Simulation summary

r2SCAN+rVV10 predicts that Cs3LaPm2S6 (space group C2/m) has a m*_DOS (electrons) of 1.2 m₀, a CB effective density of states at room temperature of 3.5e+19 cm⁻³, a ΔE to next CB of 0.46 eV, an effective hole mass of 1.3 m₀, a hole density-of-states effective mass of 2.3 m₀ and an effective DOS Nv (T = 300 K) of 9e+19 cm⁻³.

HSE06 gives rhombohedral ScMg2SbO6 (space group R3) a calculated smallest valence-to-conduction band separation at the same k-point of 5.78 eV, a calculated fundamental gap including spin–orbit effects of 5.71 eV and a calculated Eg^dir (with SOC) of 5.77 eV.

r2SCAN gives rhombohedral sodium iron tin sulfide Na3FeSn3S8 (space group R-3m) a distance between the nearest iron and sulfur atoms of 2.50 Å, a distance between the nearest tin and sulfur atoms of 2.60 Å and a distance between the nearest sodium and sulfur atoms of 2.84 Å.

r2SCAN predicts that rhombohedral intermetallic LaSc2Pd4Al (space group R-3m) has a magnitude of the Sc quadrupole coupling constant of 21.7 MHz, a highest-frequency Sc NQR line of 4.64 MHz, an Al-site Vzz of 0.11 ×10²¹ V/m², an asymmetry parameter of the electric field gradient at Al of 0.00, a magnitude of the Al quadrupole coupling constant of 0.389 MHz and a highest-frequency Al NQR line of 0.117 MHz.

r2SCAN predicts that NiPd14Ga (space group Amm2) has an average Bader volume of Ni of 11.2 Å³, an average Bader volume of Pd of 15.2 Å³ and an average Bader volume of Ga of 11.6 Å³.

r2SCAN+rVV10 shifted to the HSE06 gap predicts that triclinic Sr(OH)Cl·4H2O (space group P-1) has an optical absorption edge at 1 μm⁻¹ (direct transitions only) of 6.51 eV, a calculated onset energy in excess of the band gap Eg of 0.16 eV, an optical absorption edge at 10 μm⁻¹ (direct transitions only) of 7.09 eV, a direct absorption coefficient at 589 nm of 0.00 per μm and an ideal solar cell efficiency for a 0.5 μm thick absorber with direct absorption only of 0.0 %.

r2SCAN+rVV10 gives monoclinic C2H6N4O (space group P21/c) a ∂Eg/∂p of -32.5 meV/GPa, a calculated band gap volume deformation potential of 0.49 eV, a calculated direct-gap volume deformation potential aV of 0.49 eV and a bulk modulus B of 15.0 GPa.

r2SCAN + SOC predicts that monoclinic potassium lithium beryllium hydride KLiBeH4 (space group P21/m) has a VB spin splitting of 0.00 meV, an α (VB spin splitting) of 0.00 eV Å, a conduction band spin-splitting energy of 0.00 meV and a conduction-band spin-splitting coefficient α of 0.00 eV Å.

r2SCAN+rVV10 gives orthorhombic chromium oxide CrO3 (space group Amm2) a Cr-site Vzz of 5.53 ×10²¹ V/m², an asymmetry parameter of the electric field gradient at Cr of 0.28, a magnitude of the Cr quadrupole coupling constant of 20.0 MHz and a highest-frequency Cr NQR line of 10.1 MHz.

r2SCAN predicts that GdBiV2O8 (space group I-4m2) has a convex hull distance ΔE_hull of 2 meV/atom, a cohesive energy of 5.88 eV per atom, a D_calc of 5.88 g cm⁻³ and a formation energy with SOC of -2.633 eV per atom.

r2SCAN predicts that hexagonal Ti3Zr3SiAs2 (space group P-62m) has a bulk modulus B0 of 146 GPa.

r2SCAN predicts that orthorhombic intermetallic Sr3GaAlSn2 (space group Imm2) has an imaginary part of the dielectric constant due to interband transitions at 0.5 eV of 2.8, an imaginary part of the dielectric constant due to interband transitions at 0.75 eV of 4.0, an imaginary part of the dielectric constant due to interband transitions at 1 eV of 10, an imaginary part of the dielectric constant due to interband transitions at 1.25 eV of 10, an imaginary part of the dielectric constant due to interband transitions at 1.5 eV of 11 and an imaginary part of the dielectric constant due to interband transitions at 2 eV of 15.

r2SCAN+rVV10 gives monoclinic C2H10Cl2N2O (space group P21/c) a distance between the nearest hydrogen and oxygen atoms of 0.98 Å, a distance between the nearest hydrogen and nitrogen atoms of 1.04 Å, a distance between the nearest carbon and hydrogen atoms of 1.09 Å and a distance between the nearest hydrogen and chlorine atoms of 1.95 Å.

r2SCAN gives orthorhombic lanthanum platinum silicide La2Pt3Si5 (space group Ibam) an imaginary part of the dielectric constant due to interband transitions at 3 eV of 16 and an imaginary part of the dielectric constant due to interband transitions at 5 eV of 9.3.

r2SCAN gives hexagonal ZnHf4C2Sb (space group P-6m2) a bare Drude plasma energy of 4.08 eV, a minimum Drude plasma frequency over polarization directions of 2.16 eV, a lowest plasmon frequency of 18.57 eV, a Q_LSP (−ε′/ε″) at 633 nm of 0.47, an αs (opaque sample) of 41 % and a daylight transmission at 10 nm thickness of 36 %.

r2SCAN predicts that tetragonal intermetallic LaAg4Zn8 (space group I4/mmm) has a CIELAB lightness L* of 88, an a* of -5, a b* value of 10 and a metric chroma C*ab of 11.